Relaxed structures from a DFT study of these cases:
- a regular Si-Si bond with added H and OH near the interface of Si4O5N2 on Si(001)
- a regular Si-Si bond near the interface of Si4O5N2 on Si(001)

They can include metastable forms and reference structures, such as a clean host or a free molecule. Learned potentials proposed many of the starting structures, and made any amorphous part.

A periodic cell (H8N22O55Si154), relaxed in r2SCAN:
239
Lattice="11.5491 0 0 0 11.5491 0 -0.5436 -0.5228 28.8671" pbc="T T T"
O 10.911 7.293 0.169
O 0.397 11.35 0.295
O 3.306 11.324 0.319
Si 10.302 11.417 0.494
Si 2.2 3.553 0.648
Si 9.297 3.843 0.581
O 5.153 6.021 0.591
Si 4.948 11.246 0.626
Si 4.572 7.53 0.653
Si 5.206 3.281 0.828
Si 9.465 7.446 1.007
Si 2.271 7.589 1.008
Si 1.847 11.35 1.114
Si 9.559 1.786 1.81
O 5.549 8.068 1.843
Si 5.471 5.235 2.038
Si 1.787 5.524 2.008
Si 9.548 9.581 1.956
Si 5.487 1.453 2.134
Si 1.836 1.825 2.226
Si 9.368 5.517 2.234
Si 5.53 9.66 2.288
Si 1.817 9.423 2.373
Si 7.582 1.72 3.262
Si 11.352 1.859 3.407
Si 7.383 5.609 3.42
Si 11.401 5.559 3.418
Si 7.613 9.655 3.387
Si 3.64 5.56 3.495
Si 11.336 9.457 3.507
Si 3.695 1.724 3.624
Si 3.683 9.568 3.738
Si 7.492 3.652 4.731
Si 7.494 7.614 4.701
Si 7.579 -0.064 4.818
Si 11.353 7.498 4.801
Si 11.359 11.45 4.78
Si 3.691 3.689 4.905
Si 11.376 3.705 4.851
Si 3.692 7.511 4.865
Si 3.637 11.451 5.049
Si 9.407 7.533 6.125
Si 9.474 -0.102 6.191
Si 1.741 3.687 6.229
Si 5.635 3.679 6.204
Si 9.413 3.706 6.154
Si 1.731 7.535 6.178
Si 5.633 7.557 6.175
Si 5.653 11.432 6.22
Si 1.663 -0.11 6.251
Si 5.642 5.631 7.544
Si 9.418 5.634 7.532
Si 1.705 9.476 7.527
Si 5.611 9.481 7.54
Si 9.444 9.476 7.498
Si 1.718 1.788 7.607
Si 5.617 1.781 7.584
Si 9.451 1.804 7.564
Si 1.741 5.632 7.571
Si 3.674 1.767 8.916
Si 7.528 1.783 8.93
Si 3.693 5.641 8.91
Si 7.53 5.633 8.936
Si 11.351 5.64 8.92
Si 3.645 9.499 8.862
Si 7.535 9.48 8.889
Si 11.354 9.488 8.895
Si 11.36 1.792 8.954
Si -0.179 -0.154 10.296
Si 3.659 -0.16 10.266
Si 7.517 -0.154 10.266
Si -0.177 3.709 10.293
Si 3.681 3.692 10.26
Si 7.522 3.701 10.28
Si -0.177 7.594 10.27
Si 3.654 7.603 10.251
Si 7.524 7.577 10.271
Si 5.581 -0.163 11.621
Si 9.429 -0.145 11.632
Si 1.767 3.684 11.637
Si 5.594 3.703 11.631
Si 9.441 3.662 11.626
Si 9.454 7.604 11.619
Si 5.577 7.653 11.606
Si 1.764 -0.158 11.666
Si 1.743 7.579 11.658
Si 9.495 5.629 12.868
Si 5.51 5.705 12.877
Si 5.598 1.746 12.973
Si 9.433 1.747 13.024
Si 1.756 1.768 13.035
Si 1.747 5.612 12.977
Si 9.409 9.516 13.023
Si 1.799 9.49 13.075
Si 5.622 9.534 13.08
Si 7.51 5.784 14.041
Si -0.198 5.489 14.299
Si -0.206 9.501 14.331
Si -0.193 1.707 14.389
Si 7.487 1.73 14.377
Si 3.717 1.822 14.37
Si 3.658 5.71 14.36
Si 3.738 9.518 14.5
Si 7.547 9.63 14.506
Si 7.332 3.87 15.286
Si -0.193 7.49 15.49
Si 7.505 7.551 15.592
Si 3.669 3.767 15.702
Si -0.176 -0.201 15.796
Si 3.75 -0.035 15.798
Si -0.294 3.58 15.782
Si 3.742 7.564 15.883
Si 7.625 -0.012 16.056
Si 9.071 3.853 16.744
Si 5.632 4.442 16.812
Si 9.464 7.098 16.776
H 1.772 1.825 16.944
Si 1.627 7.268 16.909
Si 1.755 3.34 16.981
Si 5.765 6.801 16.96
H 1.962 9.663 16.995
Si 1.789 11.152 17.024
Si 5.581 -0.033 17.308
N 9.327 5.424 17.405
O 1.599 5.661 17.354
Si 9.692 -0.039 17.471
O 8.311 2.759 17.783
H 0.999 5.532 18.109
O 5.353 10.105 18.19
O 1.229 7.985 18.32
O 6.053 3.948 18.358
N 9.767 7.628 18.418
O 10.248 1.115 18.536
N 5.661 1.337 18.451
O 6.301 6.964 18.509
O 9.497 10.228 18.456
Si 6.913 2.591 18.618
O 2.006 3.564 18.595
Si 9.721 6.003 18.945
Si 1.849 -0.074 19.383
Si 9.4 8.936 19.426
O 11.178 5.461 19.455
Si 4.429 9.927 19.541
N 3.571 -0.113 19.619
O 3.404 8.659 19.563
Si 4.556 1.299 19.821
Si 1.796 8.404 19.763
Si 7.158 7.046 19.886
Si 10.865 1.302 20.043
N 1.046 1.433 19.981
N 7.813 8.651 20.016
O 7.428 2.305 20.118
Si 1.935 2.97 20.092
N 8.509 5.903 20.124
N 1.214 10.01 20.171
N 3.494 2.479 20.638
O 1.384 7.084 20.716
O 7.579 -0.324 20.802
Si 0.468 5.686 20.846
O 10.383 9.02 20.77
O 5.421 9.686 20.796
O 10.563 -0.013 20.924
O 10.172 2.504 20.895
H 6.167 6.81 20.936
O 1.331 4.266 20.983
Si 7.023 9.727 21.066
Si 7.078 1.163 21.24
Si -0.123 10.207 21.23
N 5.401 1.13 21.365
Si 9.022 5.629 21.737
N 10.759 5.852 22.037
H 2.973 0.436 22.128
Si 3.915 1.559 22.112
O 8.635 4.14 22.234
Si 9.278 2.66 22.266
O 8.034 1.626 22.458
O 8.105 6.681 22.558
O 7.317 9.256 22.603
O 0.469 10.402 22.735
Si 7.232 7.803 23.32
O 5.644 7.416 23.37
O 10.208 2.436 23.56
O 3.962 2.026 23.672
Si 10.966 6.152 23.728
H 1.234 4.687 23.766
O 10.813 7.738 24.076
Si 0.995 10.902 24.211
H 7.077 4.374 24.336
N 0.867 5.452 24.318
O 3.229 8.089 24.341
O 2.511 -0.073 24.395
O 9.65 5.528 24.462
O 0.072 0.575 24.71
Si 4.709 7.506 24.69
Si 3.583 1.027 24.941
N 7.841 7.741 24.921
Si 10.48 1.68 24.961
N 7.112 4.946 25.168
N 0.879 9.482 25.151
Si 8.387 6.077 25.323
Si 10.906 8.751 25.349
O 4.915 0.253 25.438
O 4.601 6.02 25.373
O 9.792 9.916 25.424
O 9.191 0.925 25.587
Si 2.202 8.502 25.552
N 5.383 8.611 25.824
O 10.951 2.814 25.996
Si 1.355 5.547 25.974
Si 7.064 8.824 26.035
N 7.274 10.546 26.024
O 3.032 1.944 26.152
Si 5.735 5.138 26.166
O 1.813 7.076 26.22
Si 8.9 11.017 26.235
O 2.483 4.467 26.399
Si 5.939 -0.09 26.665
O 10.873 7.915 26.727
O 2.968 9.378 26.661
N 5.102 3.666 26.794
N 8.872 6.146 26.948
Si 3.408 3.285 27.022
N 0.013 5.262 27.022
Si 4.462 9.095 27.177
O 6.495 1.291 27.307
Si -0.394 3.627 27.367
O 6.295 6.029 27.415
Si 10.459 6.511 27.433
O 7.46 8.375 27.552
O 9.232 11.019 27.826
Si 6.089 2.75 27.928
N 5.11 10.529 27.89
Si 7.627 6.788 27.95
O 0.739 2.824 28.183
O 4.382 7.879 28.221
O 9.919 3.622 28.376
O 7.452 3.441 28.458
H 1.209 7.32 28.522
N 3.199 2.987 28.736

A periodic cell (H8N22O55Si154, charge +2), relaxed in r2SCAN:
239
Lattice="11.5491 0 0 0 11.5491 0 -0.5436 -0.5228 28.8671" pbc="T T T"
O 10.902 7.291 0.173
O 0.385 11.349 0.325
O 3.299 11.329 0.352
Si 10.287 11.42 0.491
Si 2.191 3.548 0.641
Si 9.285 3.846 0.573
O 5.147 6.017 0.604
Si 4.945 11.254 0.62
Si 4.573 7.53 0.653
Si 5.196 3.276 0.816
Si 9.453 7.443 0.997
Si 2.267 7.586 1.002
Si 1.836 11.351 1.127
Si 9.546 1.79 1.822
O 5.548 8.072 1.847
Si 5.466 5.23 2.043
Si 1.781 5.524 2.021
Si 9.531 9.577 1.963
Si 5.486 1.459 2.147
Si 1.823 1.833 2.248
Si 9.363 5.52 2.239
Si 5.523 9.658 2.302
Si 1.804 9.407 2.386
Si 7.578 1.721 3.272
Si 11.339 1.862 3.414
Si 7.379 5.604 3.423
Si 11.393 5.556 3.419
Si 7.605 9.658 3.4
Si 3.633 5.55 3.497
Si 11.319 9.465 3.508
Si 3.69 1.722 3.627
Si 3.668 9.563 3.744
Si 7.487 3.655 4.741
Si 7.487 7.613 4.708
Si 7.575 -0.063 4.831
Si 11.35 7.5 4.808
Si 11.353 11.448 4.795
Si 3.684 3.687 4.918
Si 11.367 3.711 4.864
Si 3.688 7.501 4.875
Si 3.634 11.442 5.061
Si 9.398 7.538 6.127
Si 9.465 -0.098 6.202
Si 1.735 3.688 6.234
Si 5.629 3.68 6.208
Si 9.407 3.71 6.161
Si 1.725 7.539 6.181
Si 5.628 7.558 6.179
Si 5.65 11.434 6.228
Si 1.657 -0.107 6.259
Si 5.63 5.631 7.547
Si 9.415 5.638 7.534
Si 1.708 9.475 7.537
Si 5.606 9.482 7.547
Si 9.44 9.479 7.504
Si 1.716 1.792 7.614
Si 5.609 1.786 7.59
Si 9.449 1.809 7.569
Si 1.735 5.633 7.575
Si 3.669 1.769 8.921
Si 7.524 1.791 8.924
Si 3.686 5.645 8.912
Si 7.523 5.642 8.931
Si 11.345 5.646 8.921
Si 3.646 9.5 8.871
Si 7.529 9.487 8.894
Si 11.348 9.492 8.896
Si 11.355 1.795 8.955
Si 3.654 -0.155 10.271
Si -0.179 -0.15 10.292
Si 7.509 -0.138 10.26
Si -0.178 3.714 10.288
Si 3.672 3.695 10.26
Si 7.515 3.709 10.27
Si -0.176 7.595 10.268
Si 3.651 7.6 10.255
Si 7.521 7.58 10.268
Si 5.577 -0.14 11.624
Si 9.422 -0.129 11.617
Si 1.76 3.679 11.64
Si 5.59 3.709 11.626
Si 9.434 3.676 11.615
Si 9.452 7.613 11.618
Si 5.577 7.663 11.608
Si 1.756 -0.159 11.669
Si 1.739 7.578 11.661
Si 9.508 5.636 12.865
Si 5.512 5.706 12.864
Si 1.74 1.762 13.038
Si 5.572 1.768 12.987
Si 9.415 1.763 13.006
Si 1.751 5.607 12.97
Si 9.398 9.538 13.002
Si 1.797 9.487 13.074
Si 5.627 9.553 13.064
Si 7.518 5.783 14.04
Si -0.185 5.455 14.312
Si -0.227 9.478 14.317
Si -0.221 1.684 14.383
Si 7.48 1.73 14.378
Si 3.685 1.8 14.401
Si 3.667 5.687 14.35
Si 3.749 9.502 14.484
Si 7.547 9.639 14.503
Si 7.327 3.867 15.279
Si -0.173 7.465 15.473
Si 7.522 7.555 15.576
Si 3.66 3.763 15.716
Si -0.206 -0.221 15.782
Si 3.724 -0.082 15.813
Si -0.295 3.535 15.792
Si 3.785 7.539 15.844
Si 7.611 -0.009 16.056
H 1.751 9.47 16.608
Si 9.065 3.852 16.757
Si 5.635 4.446 16.812
Si 9.48 7.097 16.778
Si 1.674 7.972 16.779
Si 1.722 0.149 17.027
H 1.676 1.657 17.004
Si 1.717 3.975 17.046
Si 5.789 6.805 16.959
Si 5.565 -0.035 17.321
O 1.553 5.606 17.301
N 9.33 5.424 17.399
Si 9.683 -0.036 17.486
O 8.3 2.758 17.779
H 0.984 5.795 18.067
O 5.35 10.103 18.195
N 5.646 1.34 18.446
O 6.051 3.95 18.351
N 9.756 7.635 18.41
O 1.251 7.883 18.357
O 10.252 1.115 18.541
O 2.031 3.435 18.548
O 6.309 6.967 18.503
O 9.479 10.227 18.453
Si 6.902 2.588 18.624
Si 9.714 6.011 18.95
Si 1.838 -0.075 19.406
Si 9.387 8.936 19.43
O 11.173 5.486 19.45
Si 4.425 9.927 19.55
N 3.56 -0.116 19.612
O 3.4 8.662 19.558
Si 4.544 1.299 19.826
Si 1.797 8.388 19.783
Si 7.15 7.047 19.895
N 1.031 1.423 20.028
N 7.803 8.651 20.02
Si 10.851 1.297 20.064
O 7.417 2.302 20.118
Si 1.926 2.953 20.089
N 8.501 5.905 20.123
N 1.2 10.002 20.153
N 3.485 2.476 20.638
O 7.571 -0.323 20.802
Si 0.46 5.69 20.847
O 1.378 7.089 20.751
O 10.379 9.007 20.763
O 5.414 9.686 20.803
O 10.541 -0.03 20.923
O 10.149 2.499 20.9
O 1.327 4.269 20.939
H 6.147 6.806 20.931
Si 7.016 9.73 21.075
Si 7.067 1.161 21.246
Si -0.133 10.197 21.227
N 5.39 1.126 21.363
Si 9.013 5.626 21.74
N 10.751 5.841 22.04
H 2.964 0.436 22.13
Si 3.906 1.558 22.117
O 8.616 4.14 22.235
Si 9.259 2.662 22.274
O 8.016 1.627 22.466
O 8.098 6.684 22.556
O 7.312 9.258 22.61
O 0.471 10.39 22.726
Si 7.225 7.803 23.322
O 5.636 7.418 23.372
O 10.194 2.441 23.564
O 3.954 2.023 23.677
Si 10.958 6.147 23.73
H 1.226 4.68 23.776
O 10.803 7.732 24.08
Si 0.987 10.895 24.204
H 7.066 4.369 24.34
N 0.858 5.448 24.323
O 3.219 8.093 24.348
O 2.502 -0.08 24.396
O 9.641 5.521 24.466
O 0.059 0.569 24.697
Si 4.698 7.507 24.688
Si 3.572 1.02 24.939
N 7.832 7.737 24.926
Si 10.473 1.676 24.956
N 7.101 4.941 25.173
N 0.868 9.481 25.153
Si 8.378 6.072 25.321
Si 10.896 8.747 25.349
O 4.904 0.251 25.445
O 4.588 6.023 25.378
O 9.781 9.912 25.43
O 9.185 0.926 25.594
Si 2.19 8.502 25.556
N 5.374 8.611 25.828
O 10.952 2.806 25.996
Si 1.345 5.549 25.976
Si 7.056 8.822 26.037
N 7.268 10.544 26.032
O 3.021 1.936 26.157
Si 5.723 5.141 26.163
O 1.804 7.076 26.231
Si 8.893 11.016 26.231
O 2.47 4.466 26.412
Si 5.934 -0.09 26.662
O 10.863 7.914 26.732
O 2.953 9.376 26.674
N 5.09 3.666 26.796
Si 3.398 3.28 27.011
N 0.005 5.26 27.03
N 8.861 6.139 26.952
Si 4.451 9.095 27.174
O 6.492 1.288 27.315
Si -0.405 3.625 27.361
O 6.279 6.024 27.423
Si 10.448 6.509 27.431
O 7.449 8.373 27.558
O 9.227 11.021 27.831
Si 6.08 2.749 27.915
Si 7.613 6.786 27.943
N 5.099 10.531 27.896
O 0.719 2.82 28.195
O 4.378 7.889 28.234
O 9.907 3.612 28.375
O 7.431 3.445 28.474
H 1.197 7.323 28.522
N 3.188 2.979 28.739

A periodic cell (H8N22O55Si154), relaxed in r2SCAN:
239
Lattice="11.5491 0 0 0 11.5491 0 -0.5436 -0.5228 28.8671" pbc="T T T"
O 10.91 7.292 0.169
O 3.305 11.329 0.324
O 0.397 11.355 0.3
Si 10.303 11.418 0.501
Si 9.297 3.841 0.566
O 5.146 6.024 0.591
Si 4.947 11.252 0.625
Si 2.195 3.559 0.661
Si 4.571 7.536 0.652
Si 5.195 3.281 0.829
Si 9.465 7.45 1.008
Si 2.272 7.591 1.011
Si 1.847 11.355 1.119
Si 9.562 1.79 1.81
O 5.554 8.072 1.838
Si 5.471 5.236 2.034
Si 1.793 5.53 2.018
Si 9.554 9.582 1.961
Si 5.488 1.455 2.137
Si 1.839 1.828 2.236
Si 9.38 5.515 2.225
Si 5.535 9.664 2.284
Si 1.82 9.426 2.375
Si 7.586 1.722 3.262
Si 11.354 1.861 3.41
Si 7.39 5.606 3.411
Si 11.405 5.562 3.422
Si 7.617 9.656 3.386
Si 3.648 5.564 3.501
Si 11.342 9.459 3.51
Si 3.699 1.726 3.631
Si 3.69 9.571 3.736
Si 7.498 3.654 4.73
Si 7.5 7.612 4.697
Si 7.584 -0.064 4.816
Si 11.359 7.501 4.805
Si 11.366 11.451 4.78
Si 3.7 3.692 4.91
Si 11.382 3.708 4.854
Si 3.699 7.516 4.867
Si 3.644 11.45 5.052
Si 9.411 7.536 6.125
Si 9.48 -0.103 6.188
Si 1.748 3.689 6.232
Si 5.644 3.681 6.208
Si 9.418 3.709 6.154
Si 1.737 7.538 6.18
Si 5.641 7.561 6.174
Si 5.661 11.432 6.221
Si 1.669 -0.109 6.252
Si 5.651 5.636 7.544
Si 9.424 5.638 7.531
Si 1.712 9.478 7.53
Si 5.62 9.482 7.544
Si 9.45 9.479 7.5
Si 1.727 1.789 7.608
Si 5.629 1.78 7.587
Si 9.461 1.802 7.558
Si 1.748 5.635 7.573
Si 3.683 1.765 8.915
Si 7.546 1.782 8.927
Si 3.702 5.643 8.909
Si 7.539 5.645 8.935
Si 11.357 5.642 8.919
Si 3.653 9.5 8.864
Si 7.544 9.488 8.895
Si 11.36 9.489 8.897
Si 11.367 1.79 8.951
Si -0.172 -0.154 10.298
Si 3.665 -0.16 10.271
Si 7.532 -0.148 10.277
Si -0.173 3.708 10.286
Si 3.69 3.69 10.256
Si 7.536 3.706 10.264
Si -0.169 7.594 10.272
Si 3.665 7.604 10.253
Si 7.542 7.587 10.279
Si 5.589 -0.144 11.624
Si 9.445 -0.14 11.648
Si 1.771 3.675 11.626
Si 5.613 3.704 11.612
Si 9.444 3.676 11.618
Si 9.472 7.615 11.634
Si 5.591 7.663 11.607
Si 1.768 -0.163 11.672
Si 1.752 7.571 11.657
Si 9.514 5.634 12.873
Si 5.548 5.699 12.853
Si 1.741 1.767 13.036
Si 5.595 1.767 12.979
Si 9.422 1.769 13.019
Si 1.761 5.597 12.967
Si 1.811 9.477 13.076
Si 9.446 9.525 13.052
Si 5.662 9.552 13.076
Si 7.53 5.776 14.046
Si -0.176 5.462 14.302
Si 3.695 5.657 14.311
Si -0.215 1.711 14.385
Si 7.484 1.725 14.383
Si 3.702 1.824 14.369
Si -0.17 9.471 14.378
Si 3.771 9.49 14.475
Si 7.572 9.628 14.52
Si 7.337 3.861 15.29
Si -0.156 7.428 15.533
Si 7.537 7.544 15.596
Si 3.652 3.762 15.718
Si -0.186 -0.178 15.8
Si 3.741 -0.023 15.799
Si 11.248 3.565 15.806
Si 3.799 7.472 15.825
Si 7.619 -0.018 16.07
H 2.42 9.757 16.329
Si 9.061 3.851 16.767
Si 5.632 4.432 16.805
Si 9.483 7.082 16.797
Si 1.705 7.756 16.89
Si 1.724 0.313 17.03
H 1.72 1.815 16.975
Si 1.704 4.041 17.027
Si 5.799 6.784 16.954
O 1.845 9.416 17.031
H 1.617 5.539 17.088
Si 5.566 -0.051 17.32
N 9.316 5.418 17.427
Si 9.687 -0.035 17.488
O 8.296 2.75 17.794
O 5.316 10.087 18.193
O 6.034 3.933 18.352
N 9.784 7.625 18.43
N 5.645 1.32 18.454
O 6.29 6.959 18.512
O 1.379 7.485 18.458
O 9.492 10.222 18.457
O 10.241 1.113 18.557
Si 6.894 2.58 18.625
O 1.999 3.601 18.576
Si 9.726 5.997 18.969
Si 1.827 -0.061 19.358
Si 9.391 8.93 19.43
O 11.143 5.434 19.506
N 3.543 -0.133 19.626
O 3.403 8.628 19.62
Si 4.404 9.91 19.558
Si 4.532 1.284 19.819
Si 1.803 8.307 19.791
Si 7.145 7.048 19.892
N 1.031 1.458 20.013
N 7.8 8.655 20.009
N 1.168 9.96 20.038
Si 10.856 1.305 20.069
O 7.394 2.306 20.13
Si 1.918 2.996 20.079
N 8.491 5.911 20.132
N 3.483 2.487 20.61
O 7.566 -0.318 20.806
O 10.363 9.007 20.779
O 5.415 9.692 20.802
O 10.58 -0.032 20.927
O 10.129 2.487 20.916
Si 0.447 5.684 20.872
H 6.148 6.825 20.939
O 1.34 7.106 20.87
O 1.332 4.273 20.997
Si 7.016 9.73 21.067
Si -0.107 10.177 21.184
Si 7.047 1.161 21.25
N 5.369 1.117 21.366
Si 9 5.623 21.745
H 2.92 0.474 22.121
Si 3.884 1.576 22.102
N 10.728 5.827 22.061
O 8.587 4.138 22.236
Si 9.234 2.662 22.281
O 7.991 1.626 22.476
O 8.088 6.678 22.571
O 7.312 9.256 22.603
O 0.553 10.36 22.667
Si 7.222 7.806 23.325
O 5.633 7.422 23.374
O 10.163 2.457 23.578
O 3.944 2.037 23.666
Si 10.945 6.145 23.739
H 1.241 4.712 23.756
O 10.786 7.733 24.082
Si 1.003 10.883 24.163
H 7.065 4.378 24.348
N 0.852 5.453 24.324
O 3.22 8.092 24.341
O 2.508 -0.074 24.391
O 9.635 5.52 24.485
O 0.045 0.549 24.613
Si 4.699 7.513 24.693
Si 3.575 1.033 24.934
Si 10.487 1.669 24.946
N 7.827 7.746 24.929
N 0.868 9.479 25.129
N 7.097 4.951 25.18
Si 8.372 6.083 25.332
Si 10.897 8.75 25.348
O 4.912 0.268 25.432
O 4.589 6.03 25.384
O 9.783 9.914 25.434
Si 2.189 8.502 25.548
O 9.21 0.926 25.611
N 5.371 8.623 25.824
O 11.018 2.779 25.982
Si 1.344 5.548 25.975
Si 7.053 8.833 26.04
N 7.27 10.555 26.027
O 3.024 1.947 26.151
Si 5.722 5.147 26.176
O 1.806 7.077 26.224
Si 8.898 11.017 26.245
O 2.471 4.469 26.406
Si 5.932 -0.079 26.661
O 10.874 7.914 26.728
O 2.951 9.383 26.659
N 5.09 3.672 26.8
Si 3.397 3.286 27.023
N -0.001 5.256 27.018
N 8.86 6.157 26.957
Si 4.447 9.106 27.174
O 6.492 1.301 27.307
Si -0.395 3.614 27.352
O 6.284 6.038 27.425
Si 10.451 6.51 27.432
O 7.445 8.386 27.559
O 9.223 11.009 27.838
Si 6.076 2.754 27.931
N 5.098 10.541 27.885
Si 7.616 6.8 27.957
O 0.719 2.831 28.211
O 4.371 7.893 28.222
O 9.88 3.586 28.313
O 7.425 3.453 28.484
H 1.206 7.316 28.526
N 3.188 2.986 28.738

A periodic cell (H8N22O55Si154), relaxed in r2SCAN:
239
Lattice="11.5491 0 0 0 11.5491 0 -0.5436 -0.5228 28.8671" pbc="T T T"
O 10.91 7.291 0.172
O 0.396 11.35 0.298
O 3.305 11.324 0.322
Si 10.302 11.415 0.498
Si 9.296 3.841 0.583
O 5.15 6.02 0.593
Si 4.947 11.245 0.629
Si 2.198 3.553 0.654
Si 4.571 7.53 0.656
Si 5.204 3.28 0.832
Si 9.464 7.445 1.01
Si 2.27 7.589 1.011
Si 1.847 11.35 1.118
Si 9.559 1.784 1.813
O 5.549 8.067 1.844
Si 5.47 5.234 2.04
Si 1.786 5.525 2.011
Si 9.548 9.58 1.96
Si 5.487 1.451 2.137
Si 1.836 1.824 2.231
Si 9.369 5.516 2.236
Si 5.53 9.659 2.29
Si 1.816 9.423 2.376
Si 7.582 1.72 3.265
Si 11.352 1.859 3.41
Si 7.383 5.609 3.421
Si 11.401 5.56 3.421
Si 7.613 9.655 3.39
Si 3.64 5.561 3.497
Si 11.336 9.457 3.511
Si 3.695 1.724 3.629
Si 3.684 9.568 3.74
Si 7.492 3.652 4.732
Si 7.494 7.613 4.705
Si 7.58 -0.064 4.821
Si 11.353 7.499 4.806
Si 11.36 11.45 4.782
Si 3.691 3.69 4.907
Si 11.377 3.707 4.852
Si 3.692 7.512 4.868
Si 3.638 11.45 5.053
Si 9.406 7.534 6.13
Si 9.475 -0.102 6.193
Si 1.742 3.689 6.231
Si 5.635 3.682 6.205
Si 9.414 3.708 6.154
Si 1.731 7.537 6.182
Si 5.633 7.559 6.178
Si 5.655 11.433 6.224
Si 1.664 -0.109 6.254
Si 5.642 5.632 7.546
Si 9.418 5.634 7.536
Si 1.706 9.477 7.532
Si 5.612 9.481 7.545
Si 9.445 9.478 7.503
Si 1.72 1.79 7.608
Si 5.617 1.784 7.584
Si 9.454 1.806 7.562
Si 1.741 5.633 7.575
Si 3.675 1.768 8.916
Si 7.532 1.792 8.924
Si 3.693 5.642 8.914
Si 7.529 5.638 8.938
Si 11.352 5.64 8.924
Si 3.646 9.5 8.867
Si 7.535 9.485 8.896
Si 11.355 9.489 8.9
Si 11.362 1.793 8.954
Si -0.178 -0.151 10.298
Si 3.658 -0.157 10.27
Si 7.514 -0.14 10.263
Si -0.175 3.708 10.296
Si 3.682 3.69 10.262
Si 7.523 3.705 10.28
Si -0.175 7.594 10.274
Si 3.655 7.603 10.256
Si 7.529 7.58 10.276
Si 5.582 -0.141 11.622
Si 9.424 -0.129 11.627
Si 1.769 3.674 11.641
Si 5.596 3.705 11.632
Si 9.441 3.675 11.626
Si 9.459 7.608 11.627
Si 5.581 7.662 11.608
Si 1.763 -0.162 11.671
Si 1.745 7.571 11.663
Si 9.512 5.634 12.881
Si 5.524 5.707 12.87
Si 1.745 1.76 13.047
Si 5.578 1.76 12.994
Si 9.419 1.762 13.02
Si 1.757 5.599 12.98
Si 9.404 9.535 13.014
Si 1.799 9.483 13.077
Si 5.633 9.555 13.068
Si 7.52 5.781 14.042
Si -0.177 5.452 14.317
Si 3.677 5.682 14.349
Si -0.218 9.476 14.319
Si -0.215 1.685 14.387
Si 7.479 1.732 14.382
Si 3.693 1.796 14.404
Si 3.757 9.495 14.482
Si 7.55 9.634 14.506
Si 7.335 3.868 15.292
Si -0.169 7.463 15.484
Si 7.527 7.55 15.588
Si 3.665 3.759 15.724
Si -0.204 -0.224 15.788
Si 3.731 -0.087 15.814
Si -0.294 3.53 15.809
Si 3.789 7.535 15.844
Si 7.615 -0.011 16.062
H 1.762 9.464 16.627
Si 9.071 3.851 16.754
Si 5.636 4.443 16.815
Si 9.484 7.098 16.775
Si 1.683 7.963 16.778
Si 1.729 0.143 17.023
H 1.695 1.651 17.02
Si 1.721 3.968 17.042
Si 5.79 6.799 16.957
Si 5.571 -0.04 17.317
O 1.574 5.601 17.315
N 9.333 5.425 17.407
Si 9.681 -0.038 17.48
O 8.308 2.758 17.793
H 0.985 5.786 18.064
O 5.356 10.102 18.207
O 6.05 3.947 18.363
N 9.763 7.634 18.417
O 1.261 7.874 18.363
O 10.254 1.109 18.547
N 5.652 1.335 18.454
O 6.304 6.967 18.512
O 9.484 10.231 18.467
Si 6.907 2.589 18.624
O 2.033 3.432 18.554
Si 9.718 6.009 18.947
Si 1.84 -0.077 19.397
Si 9.392 8.935 19.43
O 11.176 5.481 19.459
N 3.562 -0.118 19.623
O 3.405 8.66 19.577
Si 4.429 9.927 19.555
Si 4.548 1.296 19.825
Si 1.801 8.384 19.784
Si 7.155 7.045 19.892
N 1.034 1.42 20.035
N 7.808 8.649 20.025
Si 10.854 1.293 20.063
O 7.418 2.302 20.125
Si 1.928 2.949 20.089
N 8.508 5.904 20.127
N 1.202 10 20.154
N 3.488 2.474 20.643
O 7.575 -0.325 20.811
Si 0.465 5.688 20.85
O 1.382 7.087 20.761
O 10.38 9.007 20.773
O 5.418 9.686 20.812
O 10.545 -0.029 20.933
O 10.153 2.496 20.905
O 1.332 4.266 20.947
H 6.161 6.805 20.938
Si 7.021 9.727 21.077
Si 7.069 1.16 21.247
Si -0.128 10.197 21.227
N 5.393 1.123 21.368
Si 9.018 5.625 21.74
N 10.755 5.837 22.044
H 2.967 0.431 22.135
Si 3.907 1.554 22.117
O 8.621 4.139 22.238
Si 9.262 2.659 22.276
O 8.017 1.627 22.47
O 8.105 6.682 22.561
O 7.317 9.256 22.613
O 0.48 10.391 22.727
Si 7.232 7.801 23.326
O 5.644 7.413 23.374
O 10.195 2.44 23.569
O 3.956 2.023 23.677
Si 10.963 6.145 23.733
H 1.223 4.673 23.777
O 10.811 7.732 24.078
Si 0.994 10.896 24.206
H 7.074 4.372 24.34
N 0.864 5.445 24.323
O 3.228 8.086 24.343
O 2.508 -0.077 24.4
O 9.646 5.522 24.468
O 0.065 0.569 24.695
Si 4.707 7.503 24.693
Si 3.58 1.023 24.945
N 7.839 7.737 24.927
Si 10.478 1.676 24.962
N 0.876 9.478 25.15
N 7.109 4.942 25.173
Si 8.384 6.073 25.329
Si 10.904 8.746 25.35
O 4.913 0.251 25.44
O 4.598 6.018 25.377
O 9.79 9.912 25.426
O 9.192 0.92 25.594
Si 2.2 8.499 25.552
N 5.381 8.609 25.826
O 10.959 2.806 25.998
Si 1.353 5.544 25.978
Si 7.062 8.821 26.04
N 7.273 10.543 26.027
O 3.03 1.94 26.157
Si 5.732 5.136 26.171
O 1.81 7.073 26.221
Si 8.899 11.012 26.239
O 2.481 4.463 26.403
Si 5.937 -0.092 26.667
O 10.871 7.91 26.728
O 2.965 9.376 26.662
N 5.1 3.663 26.798
Si 3.406 3.282 27.026
N 0.011 5.258 27.026
N 8.87 6.142 26.954
Si 4.459 9.094 27.179
O 6.493 1.289 27.31
Si -0.395 3.622 27.37
O 6.292 6.027 27.419
Si 10.457 6.507 27.437
O 7.458 8.373 27.557
O 9.231 11.013 27.831
Si 6.086 2.747 27.931
N 5.107 10.527 27.892
Si 7.624 6.786 27.955
O 0.736 2.822 28.19
O 4.379 7.878 28.223
O 9.914 3.616 28.372
O 7.448 3.439 28.463
H 1.207 7.32 28.525
N 3.197 2.985 28.74
